Q: What does r2SCAN give for HgIn4As4Se in R3m?
A: The ΔHf is -0.37 eV/atom.

Task: estimate the SevenNet-l3i5 (machine-learned potential) result for InGaPBi in P3m1.
Answer: bulk elastic modulus 44 GPa

Q: What does r2SCAN give for YInAl2N4 (yttrium indium aluminum nitride) in I-4 (+1.5% biaxial strain in the (001) plane)?
A: The out-of-plane strain ε⊥ for the (001) orientation is -2.647 %.

Q: What does vdW-DF-cx give for ZrRu2Si in Fm-3m (-1% uniaxial strain along [001])?
A: The E(ε) − E(0) is 1.628 meV/atom and the uniaxial stress (+ tensile, − compressive) is -3.542 GPa.